DFT results

PBEsol ΔSCF on r2SCAN geometries gives an O atom (bonded to 3 Al at 1.74 to 1.79 Å; 4.7 Å into the amorphous Al2O3 from the electrode's outer plane) in a stack of TaN(001)/a-Al2O3/TaN(001) stack (remark: atoms' shifts narrowly missed their lab check; one small model of the interface; the stack has a lower, rebuilt form; the oxide's binding energies are probably too high) an O 1s XPS peak position in binding energy (EF = 0, calibrated to one measured peak) of 532.96 eV.
PBEsol on r2SCAN geometries gives one impact of a neutral 25 eV F atom on clean Si(100) (p(2×2), buckled dimers) (at normal incidence, lateral offsets 1.79 Å from Si at the top and 0.84 Å from Si 1.4 Å down from the top, surface at 0 K) (remark: not checked against measurements; not converged with the k-mesh; one trajectory, not a mean) a permanent energy change from the F impact (relaxed slab with the F and any ejected species at rest, vs. untouched slab and free projectile) of -2.38 eV.
HSE06 gives a calcium–hafnium defect pair (Ca(Ga)–Hf(Ga)) in monoclinic Ga2O3 (charge +1, spin 1/2, on the Ga site with 6 O at a mean 2.00 Å and the Ga site with 6 O at a mean 2.00 Å, about C1 symmetry, nucleus: Ga with 6 O at 1.94 to 2.08 Å, 4.35 Å from the atom with the most spin) (remark: the isotropic part lacks core polarization) an isotropic hf interaction constant a of ⁶⁹Ga of -9.55 MHz and a Ga-69 dipolar hyperfine constant A_dip (A∥ = A_iso + 2A_dip) of 0.79 MHz.
LAK on r2SCAN geometries gives an O atom (bonded to 1 Ga and 3 Zn; to 1 Ga and 2 Zn without the defect; 3.13 Å from the defect) at an O vacancy with one H 2.3 Å away (charge -1; as H on metal; the missing O was bonded to 2 Ga and 1 Zn; the metals nearest to the vacant site are Ga at 1.6 Å, Ga at 1.8 Å, Zn at 2.5 Å, Zn at 2.9 Å and Zn at 3.3 Å) in amorphous Ga-Zn-O with Ga:Zn = 1:5 (remark: such values missed their lab check; a learned potential made the glass; metals trap two of the electrons, and in HSE06 such forms are almost never as stable as charge +1) a C_Q (e²qQ/h) of ¹⁷O of 3.70 MHz.
r2SCAN predicts that a sodium–hydrogen defect pair (Na(Ca)–H(i)) in CaF2 in No. 225 (charge 0, C2v symmetry, atom: the defect's H, with 2 F, 1 Na and 1 Ca as neighbours) has an Einstein frequency along the stiffest axis (all other atoms fixed) of 1564 cm-1, a ν̃_E (intermediate-stiffness axis, all other atoms fixed) of 1510 cm-1 and a ν̃_E (softest axis, all other atoms fixed) of 1063 cm-1.
HISS gives a Si vacancy near the interface of Hf0.5Zr0.5O2/SiO2 on Si(001) (1.7 Å into the Si from interface 1, the upper (001) face of Si against SiO2, at a site bonded to 4 Si) (remark: one site in one model; one charge is only metastable; includes a wider rearrangement of the stack; the same calculation in HSE06 missed its lab check) a thermodynamic transition level ε(0/-1) relative to the Si valence band maximum of 1.53 eV.
r2SCAN gives La on Zr's site next to W on Hf's site in HfZrO4 in Pc (an ordered alloy, in its lowest form at each charge) (remark: not checked against measurements) a charge-state -1 relaxation volume, Fermi level pinned to the valence band edge of 11.6 Å3 and a relaxation volume in charge state -1 with the Fermi level at the conduction band minimum of 9.6 Å3.
LAK with a full core hole on r2SCAN geometries gives an O atom (of a hydroxyl; neighbours Zn at 1.96 Å (which has 5 O), Zn at 2.11 Å (5 O), In at 2.26 Å (5 O); H at 0.974 Å; 0.97 Å from the defect) at interstitial H (charge +1; as a hydroxyl; nearest metals Zn at 2.3 Å, Zn at 2.4 Å, In at 2.5 Å, Ga at 2.7 Å and Ga at 3.4 Å) in low-density amorphous structure of InGaZnO4 at 5.53 grams per cubic centimetre (convolved with a 1 eV broadening function, energies calibrated on the observed peak of ZnO) (remark: not checked against measurements; a learned potential made the glass) an O K-edge absorption cross section at the 1st of 2 peaks of 1.79 Mb and a cross section at the 2nd of 2 maxima in the O K-edge NEXAFS of 0.82 Mb.
HISS gives boron incorporated on the beryllium sublattice (B(Be)) in wurtzite BeO in No. 186 (spin magnetic moments of 0 and 1 μB in charge states -3 and -4, respectively, metastable in charge state -4) (remark: the same atoms are lower as another defect; an unsure charge correction; one vibration describes it poorly; such barriers missed their lab check, and real ones can be far lower) a classical electron trapping barrier from configuration-coordinate potential energy curves, defect charge -3 before capture of 0.22 eV and a Marcus barrier height for electron trapping at the defect with charge -3 of 0.18 eV.
r2SCAN with a full core hole predicts that an O atom (neighbours Zn at 1.93 Å (which has 4 O), Zn at 1.95 Å (5 O), In at 2.05 Å (5 O)) in non-crystalline In–Ga–Zn oxide with [In]:[Ga]:[Zn] = 2:1:3 (defect-free quenched configuration #4, spectral broadening 1 eV, measured ZnO peak used as the energy calibration standard) (remark: not checked against measurements; a learned potential made the glass) has an O K-edge absorption cross section at the 1st of 3 peaks of 1.02 Mb, a cross section at the 2nd of 3 maxima in the O K-edge NEXAFS of 0.94 Mb and an O K-edge NEXAFS cross section at the 3rd of 3 maxima of 0.50 Mb.
HSE06 (relaxed in HSE06) gives interstitial O in amorphous In-Zn oxide (In:Zn = 1:5) (at a site where it rests at charge 0 as a peroxide ion, with O bonded to In at 2.16 Å, In at 2.21 Å, and O bonded to Zn at 1.97 Å, Zn at 2.00 Å) (remark: a learned potential made the glass; not checked against measurements, and a related check on crystals missed; one site in one model; includes a lasting rearrangement of the glass; a lower form of another sort isn't counted) a (-/0) thermodynamic transition level below the conduction band edge of 0.65 eV and a (-/0) thermodynamic transition level above the valence band edge of 1.36 eV.
r2SCAN predicts that an O atom (bonded to 2 In and 2 Zn; 3.70 Å from the defect) at interstitial H (charge -1; as H on metal; nearest metals Zn at 1.6 Å, In at 1.9 Å, Zn at 2.1 Å, Zn at 2.6 Å and Zn at 3.2 Å) in amorphous In-Zn oxide (In:Zn = 1:2) (remark: not checked against measurements; a learned potential made the glass; usually not the lowest form at this charge; without the cell's charged background, about 0.2 eV higher per unit of positive charge; with the core hole its sign may differ) has an O 1s XPS binding energy shift (initial-state approximation) referenced to the mean of all O sites in the defect-free film of -0.07 eV and an initial-state O 1s core-level shift (CLS) from the same atom's binding energy in the pristine structure of 0.06 eV.
r2SCAN-D4/SMD//B3LYP-D4 with no outer waters predicts that the aqueous conversion of [V(C5H7O2)(H2O)4]²⁺ (octahedral, triplet, ligand bound by 2 carbonyl O) to [V(C5H7O2)(H2O)5]²⁺ (capped octahedral, triplet, ligand bound by 2 carbonyl O) (balanced by liquid water; ligand, in any protonation state: acetylacetonate) (remark: not checked against measurements) has a Gibbs energy change under standard-state conditions at 25 °C of 29.7 kJ mol⁻¹.
HSE06 predicts that iron incorporated on the aluminum sublattice (Fe(Al)) in 2H-AlN (charge +1, spin 2, about C3v symmetry, nucleus: Al with 4 N at 1.89 to 1.90 Å, 4.36 Å from the atom with the most spin, mean of 3 alike) has a quadrupole coupling constant CQ(²⁷Al) of 2.00 MHz, an electric field gradient asymmetry parameter of 0.27 and a site spin magnetisation (Voronoi-cell integration) of 0.000 electrons.
r2SCAN predicts that the recoil ejection of SiF2(NH2)(NH3) from the surface of NH2/NH-terminated a-Si3N4, reconstructed, then dosed with HF at 6.9 nm⁻² (kick along the outward normal to the group fragment of 1 Si, 2 F, 2 N and 5 H as a whole, which has 1 Si-N bond to the surface and whose Si lies 1.24 Å below the highest atom, 1.16 nm² cell at 0 K) (remark: not checked against measurements; a learned potential made the glass) has a frozen-atom removal energy (to take neutral fragment of 1 Si, 2 F, 2 N and 5 H far away with every atom frozen) of 5.80 eV.
r2SCAN gives Ni on In's site at the perfect screw dislocation in InP in F-43m (Burgers vector 1/2⟨110⟩, line along ⟨110⟩, core structure: glide set, reconstructed with a double period, one defect per 16.7 Å of line) (remark: not checked against measurements) a charge transition level ε(+1/0) at the dislocation core, relative to the bulk VBM of 0.40 eV and a (0/-1) transition level above the bulk valence band maximum for the defect in bulk material of 0.40 eV.